- Zr2Si2TeSe (#99), substitutional sulfur impurity at the selenium site (S_{Se}), 12.5% S: r2SCAN cell parameter a 3.624 Å, lattice constant c 9.528 Å, ⟨d⟩ from the doped site to its 4 NNs 2.681 Å, relative variation of the volume per atom -0.225 %
- SnAg4Pd (#12), (010) facet, 4.3 Å film: HSE12s (remark: doubtful) DOS within ~0.2 eV of E_F 0.160 states/eV per atom
- hexagonal digallium trisulfide (#169), substitutional bismuth impurity at the sulfur site (Bi_{S}) (site 3 of 3), 1 in 18: PBEsol substitutional energy 2.1 eV
- Al2In3AsSb4 (#5), (100) facet, 19.8 Å film: HSE06 average nearest-neighbor distance ⟨d_NN⟩ 2.652 Å, slab thickness between the outermost nuclei 18.70 Å, shortest interatomic distance d_min 2.479 Å